Crystal	Symmetry	System	Theory	Remark	Result
platinum gallium phosphide (Pt₅GaP)	P4/mmm, no. 123	-3% uniaxial strain along [110]	PBEsol	-	lowest ω_opt(Γ) (< 0 if imaginary) 61.43 1/cm
GaB₄P₄Sb	Imm2, no. 44	-	optB88-vdW	doubtful: it includes the strain energy of another functional's geometry	heat of formation -0.1 eV per atom
BeHg₃S₂Se₂	Fmm2, no. 42	-1% biaxial strain in the (001) plane	SevenNet-0+D3(BJ) (machine-learned potential)	-	lowest ω_opt(Γ) (< 0 if imaginary) 21.29 1/cm
scandium niobium sulfide (ScNbS₄)	C2/m, no. 12	-	MS-PBEl	-	calculated band gap 0.8 eV